{"compound": "Ca₂RhZnO₆", "space_group": "C2/m", "system": "under an applied pressure of 5 GPa", "method": "DFT-r2SCAN", "highest spin magnetic moment among all atomic sites [μ_B]": 1.478}
{"compound": "Co3V4O6F6", "space_group": "C2", "method": "PBE+U", "highest spin magnetic moment among all atomic sites [μ_B]": 2.750}
{"compound": "MgMnF6", "space_group": "Fm-3m", "system": "spins parallel", "method": "HSE12", "highest spin magnetic moment among all atomic sites [μ_B]": 2.520}
{"compound": "C₆H₁₄Cl₄CoP₂", "space_group": "P2₁/c", "method": "SCAN+rVV10", "highest spin magnetic moment among all atomic sites [μ_B]": 2.574}
{"compound": "Gd₃Zr₂AlSn₃", "space_group": "P6₃/mcm", "method": "PBE+U", "highest spin magnetic moment among all atomic sites [μ_B]": 7.000}
{"compound": "MgVF₆", "space_group": "C2/m", "system": "biaxially strained by +2% in the (100) plane, cell otherwise fixed", "method": "DFT-r2SCAN", "highest spin magnetic moment among all atomic sites [μ_B]": 0.836, "ΔE vs. the undeformed cell [meV atom⁻¹]": 3.033, "average in-plane stress (tensile positive) [GPa]": 1.731}
{"compound": "CsYMnCl₆", "space_group": "P3̄1m", "method": "DFT (LDA)", "highest spin magnetic moment among all atomic sites [μ_B]": 4.297}
{"compound": "cesium tetrafluoromanganate(II)", "space_group": "Fmmm", "method": "mBJ", "highest spin magnetic moment among all atomic sites [μ_B]": 4.597}